{"compound": "beta-Si₃N₄", "space_group": "P6₃/m", "system": "Tc_Si center, charge 0, spin 1/2, about Cs symmetry", "method": "PBEsol on HSE06 geometries", "combined contribution of all nitrogen atoms to the net spin magnetisation [electrons]": 0.29, "combined contribution of all silicon atoms to the net spin magnetisation [electrons]": 0.05, "combined contribution of all technetium atoms to the net spin magnetisation [electrons]": 0.66}